Formula  Symmetry  Case  Theory  Lowest zone-centre optic mode frequency (negative when imaginary) [cm⁻¹]
Cd4N2Se  #63  -  PET-OMat-S (machine-learned potential)  -106.5
CIN  #59  -  rVV10  45.59
C16Cl8N2  #2  -  PET-OMat-S+D3(BJ) (machine-learned potential)  36.15
C2H6N10O2  #2  -  r2SCAN+D3(BJ)  65.53
Hg2MgSeTe2  #71  -  SevenNet-0 (machine-learned potential)  -32.84
As2Ca3MgN2Zn2  #6  -  PET-OMat-S (machine-learned potential)  53.20
ordered Cd0.5Zn0.5Se  #156  -3.6% biaxial strain in the (0001) plane  PET-OMat-S+D3(BJ) (machine-learned potential)  35.13
BaGaO3  #221  -  DFT-PBEsol  155.4
Ag5NO4Se  P4/nmm  -  MACE-MPA-0 (machine-learned potential)  33.86
rocksaline MgN2W  -  -  PET-OMat-S (machine-learned potential)  84.66
Ni5Pd  #12  -  EAM (force field)  105.1
Sc5BiSiSe3S2  Cm  -  PET-OMat-S (machine-learned potential)  38.95